Computed values

Crystal, System, Functional, Remark, Valence-band-edge spin splitting ΔEv (minority − majority) [eV], Minority-spin CBM minus majority-spin CBM [eV]
"cubic SiC (3C, F-43m) with 3.7% of the carbon atoms replaced by indium (1.8×10²¹ cm⁻³)", "periodic array of neutral dopants, at the undoped r2SCAN lattice, no spin-orbit coupling", HSE06 on r2SCAN geometries, "not checked against measurements; unreliable, as the coarse k-mesh may polarize the carriers falsely; dopant states pin the Fermi level, so the carrier count is an estimate", 0.021, 0.131